Computed values

| crystal | symmetry | case | theory | remark | result |
|---|---|---|---|---|---|
| CuInCr4Se8 | I-4m2 | As substituting for Se (next to 3 Cr and 1 Cu), 1 in 16 | PBEsol | - | lattice constant a 7.407 angstrom; lattice constant c 10.46 angstrom; average bond length at the dopant site (4 nearest neighbors) 2.424 angstrom; change in average atomic volume -0.909 % |
| potassium gold germanide K$_4$Au$_7$Ge$_2$ | R$\bar{3}$m | Si at the Ge position, 1/4 substitution | r²SCAN+SOC | doubtful: it includes the strain energy of another functional's geometry | substitution energy -0.2 eV |